InGaZnO4 with an amorphous structure, O atom (bonded to 1 In, 1 Ga and 1 Zn; 2.84 Å from the defect) at an O vacancy holding one H (charge -1; as H on metal; the missing O was bonded to 3 In and 1 Zn; nearest metals Zn at 1.5 Å, Zn at 1.7 Å, Zn at 1.8 Å, Zn at 2.4 Å and Zn at 3.2 Å) | r2SCAN (remark: not checked against measurements; a learned potential made the glass; metals trap two of the electrons, and in HSE06 such forms are almost never as stable as charge +1; includes a lasting rearrangement of the glass; without the cell's charged background, about 0.2 eV higher per unit of positive charge; with the core hole its sign may differ) | O 1s binding energy shift in the initial-state approximation, relative to the O mean in the pristine film -0.47 eV | change in the atom's initial-state O 1s binding energy on introducing the defect -0.09 eV